1. Ga5AlN5As (Cm), O substitutional on N (O_N) (site 3 of 5), 1-in-15 replacement: r2SCAN+D4 substitutional energy -0.87 eV
2. molybdenum phosphide (MoP) (P3m1), La substitutional on Mo (La_Mo), 1-in-18 replacement: PET-MAD-S 1.6 (machine-learned potential) substitutional energy 2.10 eV
3. ScGe2TaO8 (I-4), Nb substituting for Ta, 1 in 4: DFT (PBEsol) substitutional energy 0.72 eV
4. Fe2GeSi (P4/mmm), Sb substitutional on Si (Sb_Si), 1-in-8 replacement: TM (remark: doubtful: it includes the strain energy of another functional's geometry) substitutional energy 2.87 eV
5. orthorhombic Pt3Si, Sn substitutional on Si (Sn_Si), 1-in-8 replacement: DFT (PBEsol) substitutional energy 1.34 eV
6. Ga5AlP3As3 (P3m1), Zn substituting for Ga (site 1 of 5), 1 in 15: DFT (LDA) (remark: doubtful: it includes the strain energy of another functional's geometry) substitutional energy 0.69 eV
7. Ag-Zn-Al compound Ag2Zn5Al (I4/mmm), In substitutional on Zn (In_Zn) (next to 4 Ag, 2 Al and 6 Zn), 1-in-20 replacement: OFR2 (remark: doubtful: it includes the strain energy of another functional's geometry) substitutional energy 0.45 eV
8. HfSe3 (P21/m), Au substituting for Hf, 1 in 8: MACE-MPA-0 (machine-learned potential) (remark: doubtful: it includes the strain energy of another functional's geometry) substitutional energy 5.28 eV
9. Mg-Pt-In compound Mg12PtIn3 (P4/mmm), Cd substitutional on In (Cd_In) (site 2 of 2), 1-in-6 replacement: AM05 (remark: doubtful: it includes the strain energy of another functional's geometry) substitutional energy 0.13 eV
10. CaTiGe2O7 (C2), N substitutional on O (N_O) (site 2 of 4), 1-in-21 replacement: hybrid DFT (HSE06) (remark: doubtful: it includes the strain energy of another functional's geometry) substitutional energy 4.76 eV
11. hafnium titanium carbide (Hf5Ti2C7) (C2/m), P substitutional on C (P_C) (site 2 of 4), 1-in-21 replacement: DFT (PBEsol) substitutional energy 0.57 eV
12. tantalum vanadium oxide (TaVO5) (Pnma), Ge substitutional on Ta (Ge_Ta), 1-in-4 replacement: GAM (remark: doubtful: it includes the strain energy of another functional's geometry) substitutional energy 5.99 eV
13. AlB2-type YB2 (P6/mmm), Ti substitutional on Y (Ti_Y), 1-in-8 replacement: DFT (PBEsol) substitutional energy -0.49 eV
14. NiAg2Al5 (R3m), Zn substituting for Ag (next to 6 Ag and 6 Al), 1 in 8: DFT (PBEsol) substitutional energy 0.19 eV
15. Zn2SiO4 (I-42d), Mg substitutional on Zn (Mg_Zn), 1-in-8 replacement: DFT (PBEsol) substitutional energy -2.72 eV
16. Cd5SeTe4 (I-4m2), As substitutional on Te (As_Te) (site 2 of 2), 1-in-12 replacement: SOGGA (remark: doubtful: it includes the strain energy of another functional's geometry) substitutional energy 1.51 eV
17. potassium rhodium telluride (KRhTe2) (P-3m1), Co substitutional on Rh (Co_Rh), 1-in-9 replacement: hybrid DFT (HSE06) substitutional energy 1.27 eV
18. Ge13SiC2 (P1), Pb substitutional on Ge (Pb_Ge) (site 2 of 13), 1-in-26 replacement: PET-OMAD-S (machine-learned potential) substitutional energy 0.56 eV
19. Y8GaSe4S3 (R-3m), Cl substituting for Se (site 2 of 2), 1 in 8: hybrid DFT (HSE06) substitutional energy 1.19 eV
20. Ti-Nb-Mo compound TiNb3Mo4 (Pmmm), Ta substitutional on Nb (Ta_Nb) (site 1 of 2), 1-in-12 replacement: r2SCAN+SOC (remark: doubtful: it includes the strain energy of another functional's geometry) substitutional energy -0.11 eV
21. Sr-Ga compound Sr5Ga9 (R-3m), K substitutional on Sr (K_Sr) (16-fold site), 1-in-10 replacement: DFT (r2SCAN) (remark: doubtful) substitutional energy 1.20 eV
22. zinc-blende SiGe, Rh substitutional on Si (Rh_Si), 1-in-16 replacement: DFT (PBEsol) substitutional energy 0.88 eV
23. Ba-Ag-Ga-Al compound Ba2Ag3GaAl4 (C222), Ca substitutional on Ba (Ca_Ba), 1-in-6 replacement: DFT (r2SCAN) substitutional energy -0.01 eV
24. Be2H4BNO3F2 (R3), Sn substitutional on B (Sn_B), 1-in-4 replacement: SevenNet-l3i5+D3(BJ) (machine-learned potential) substitutional energy 4.87 eV
25. Sc-Pd-Au compound Sc5Pd2Au (I4/mcm), Hf substitutional on Sc (Hf_Sc) (12-fold site), 1-in-20 replacement: DFT (PBEsol) substitutional energy 0.52 eV
26. ZrW2O8 (Pmn21), Ta substituting for Zr, 1 in 4: DFT (PBEsol) substitutional energy 2.56 eV
27. iridium bismuth sulfide (IrBiS) (Pca2_1), Sn substitutional on Bi (Sn_Bi), 1-in-8 replacement: SevenNet-0 (machine-learned potential) substitutional energy -0.69 eV
28. calcium tungsten oxide (CaWO4) (I4_1/amd), N substitutional on O (N_O), 1-in-24 replacement: r2SCAN+rVV10 (remark: doubtful: it includes the strain energy of another functional's geometry) substitutional energy 5.26 eV
29. lanthanum titanium iridium germanide (La2TiIr4Ge3) (C222), Mn substitutional on Ir (Mn_Ir) (site 1 of 3), 1-in-12 replacement: DFT (r2SCAN) substitutional energy 0.93 eV
30. La-Pd-Hg compound LaPdHg (P31m), Co substitutional on Pd (Co_Pd) (next to 6 Hg and 3 La), 1-in-9 replacement: DFT (r2SCAN) substitutional energy 1.86 eV
31. yttrium iridium gallium silicide (Y2Ir3GaSi4) (C222), Al substitutional on Si (Al_Si) (site 3 of 3), 1-in-12 replacement: r2SCAN+rVV10 (remark: doubtful: it includes the strain energy of another functional's geometry) substitutional energy 0.31 eV
32. Hf2Zr2S3Se5 (P1), As substitutional on Se (As_Se) (site 4 of 5), 1-in-10 replacement: rVV10 substitutional energy 1.92 eV